Computed values

| formula | space group | case | theory | remark | result |
|---|---|---|---|---|---|
| HfTa2Nb2C5 | Imm2 | (010) surface, 9.0 Å film | r²SCAN | doubtful: the k-mesh, or the interpolation on it, may be too coarse | N(E) within ~0.2 eV of EF 0.268 states/eV per atom |
| In₂Ga₂AlAs₅ | Cm | neutral point defect In_{As} (site 2 of 5), 30-atom cell, chemical potentials of the pure elements | GGA-PBEsol | doubtful | defect formation energy 2.14 eV |